Q: What does r²SCAN with HSE06 band edges give for Zr incorporated on the Ge sublattice (Zr_Ge) in zinc-blende Ge0.5Si0.5 (F-43m, #216) (at the chemical-potential limit giving the lowest formation energy, Δμ(Zr) = -1.99 eV, Δμ(Ge) = 0 eV (elemental references)) (remark: not checked against measurements)?
A: The defect formation energy at the valence band maximum (q = 0) is 4.15 eV, the defect formation energy at the valence band maximum (q = -1) is 5.57 eV, the defect formation energy at the valence band maximum (q = -2) is 6.65 eV, the defect formation energy at the valence band maximum (q = -3) is 8.28 eV and the defect formation energy with EF halfway between the VBM and CBM is 4.15 eV.